In11S16 (C2/m, #12) / DFT-PBEsol / calculated density 4.66 g/cm^3 / formation energy with respect to competing phases -3 meV/atom / DOS at EF 0.07 per eV per atom
Sc2LuNdO6 (Ibca, #73) / DD-RSH-CAM (remark: 4f levels left out) / calculated bandgap 6.49 eV
RbBa4As3O12 (P63, #173) / r2SCAN0 (remark: without LO-TO splitting) / highest optical phonon frequency at Γ 892 cm^-1
Ga3Cd14Y2 (R-3m, #166) / DFT-PBEsol / calculated density 8.18 g/cm^3 / formation energy with respect to competing phases 107 meV/atom / DOS at EF 0.30 per eV per atom
MgBe3O4 (P-43m) / a fit to the RPA's screening (on r2SCAN's bands) / reciprocal screening length 1.49 Å⁻¹
CoCuO2 (C2/m, #12) / r2SCAN+U / E_form -1.01 eV per atom
(102) Zr9S surface (Fddd, #70) / DFT-r2SCAN / surface energy σ 1.64 J/m²
(40-1) Y2BC surface (C2/m, #12) / r2SCAN+rVV10 / surface energy σ 1.51 J/m²
Sc2LuLaO6 (Pmc21, #26) / DFT-r2SCAN / calculated bandgap 4.80 eV
HgTe2 (Pa-3, #205), non-spin-polarized / r2SCAN+rVV10 / volume 31.6 Å^3/atom
NaCl-type platinum carbide / DFT-r2SCAN / magnetization M 0.00 μB per atom
(1-10) Ga8Mg3Se9S6 surface (P1, #1) / DFT-r2SCAN / surface energy σ 0.48 J/m²
Ba2HfTaO6 (Fm-3m), (100) surface / r2SCAN+rVV10 / work function φ 2.07 eV
LiAlWSiN4 (R3m) / DFT-r2SCAN / volume 9.9 Å^3/atom
Nb5Ta2BaO9 (P4/mmm, #123) / DFT-PBEsol / B0 228 GPa
HfTi2B6 (P6/mmm) / the Boltzmann equation for a metal (r2SCAN, scaled by Ziman's formula, with PBEsol's spin-orbit correction) / electron-phonon resistivity at 77 K in the Ziman approximation 0.31 uOhm cm